First-principles data

Q: What does BLYP give for CoZnO2 in Cm (biaxial ε_∥ = -1%, (001) plane) (remark: doubtful)?
A: The near-Fermi-level density of states (DOS, window half-width ≈ 0.4 eV) is 0.372 states/eV per atom and the near-E_F spin polarization is -95.20 %.

Task: estimate the LAK result for ordered Hf0.25Zr0.75O2 in C222.
Answer: electron band mass 0.67 m_0

Q: What does DFT (PBEsol) give for MnFeCo2 in I-4m2 (on the lattice of MnFePt2)?
A: The near-Fermi-level density of states (DOS, window half-width ≈ 0.2 eV) is 1.569 states/eV per atom, the average Fermi velocity is 1.620 10⁵ m/s, the near-E_F spin polarization is -15.94 % and the highest spin magnetic moment among all atomic sites is 3.085 μB.

Task: estimate the DFT (PBEsol) result for CsCl-type thallium monoiodide.
Answer: electron band mass 0.28 m_0

Q: What does DFT (r2SCAN) give for In3GaSb4 in R3m?
A: The crystallographic density D_x is 5.556 g/cc, the mean distance to the closest neighbouring atom is 2.769 Å, the unit-cell edge length a is 4.564 Å, the c is 44.79 Å and the Sb-site bond length averaged over the 4 nearest neighbours is 2.797 Å.

Task: estimate the DFT (PBE) result for CaMgAsBr in Pmm2 (remark: doubtful: it relaxed to a cell whose proportions differ from the given one's by over 8%).
Answer: hole conductivity effective mass (directional harmonic mean) 1.825 m_0

Q: What does DFT (PBEsol) give for 2H-CuScO2 in P63/mmc (-3% biaxial strain in the (0001) plane)?
A: The elastic strain energy is 18.60 meV atom⁻¹.

Q: What does PBE+D3(BJ) give for Sb4Se3Te3 in Pm (-1% uniaxial strain along [100])?
A: The first-shell Sb bond distance (max.) is 3.539 Å and the mean lateral strain ε_lat is 0.427 %.